Calculated properties

bixbyite-structured In2O3(110) covered by Cd(0001)
functional: r2SCAN+rVV10 with HSE06 band edges
Φ_Bn: -0.11 eV

P63/mmc Re(0001) on Pmc21 AlInN2(010) [wurtzite (10-10)]
functional: r2SCAN+rVV10 with HSE06 band edges
remark: this method failed a lab check: a barrier's change between two metals on one substrate
Φ_Bn: 0.40 eV
Φ_Bp: 2.11 eV